DFT results

compound & case & method & remark & result \\
\hline
4H-SiC(0001) with each outermost Si capped by one OH & reacted Zr(NMe2)4 (turned into C8H26N4Zr (with H2 from the slab, on O)), coverage 1.02 per nm² & r²SCAN on r²SCAN+rVV10 geometries & an idealized termination; other products may be lower & vacuum-level shift upon adsorption (vs. the adsorbate-free surface) -0.76 eV \\
HfF4(100) & ligand transfer F* + BBr3 → Br* + BFBr2, which hands Br to a top Hf atom (originally bonded to 6 F), 1.52 nm² cell & transition-state theory on ωB97M-V//r²SCAN+rVV10 & r2SCAN+rVV10 missed its lab check on barriers; a lower path may exist & log10 of the rate per vacant site in s⁻¹ for barrier crossing from the gas phase, 1 Torr and 150 °C 3.8; log10 of the rate per vacant site in s⁻¹ for barrier crossing from the gas phase, 1 Torr and 250 °C 3.1; log10 of the rate per vacant site in s⁻¹ for barrier crossing from the gas phase, 1 Torr and 350 °C 2.7; log10 of the rate constant (s⁻¹) from the adsorbed state at 150 °C 9.3; log10 of the rate constant (s⁻¹) from the adsorbed state at 250 °C 10.0; log10 of the rate constant (s⁻¹) from the adsorbed state at 350 °C 10.5 \\